DFT results

Formula	Symmetry	System	Method	Mean voltage with Li down to 0.05 V [V]	Capacity for Li down to 0.05 V [mAh/g]	Change of volume with Li down to 0.05 V [%]
AsS<sub>2</sub>Sb<sub>2</sub>	C2/m	metal: Li, role: anode	r2SCAN+D4	1.32	911	152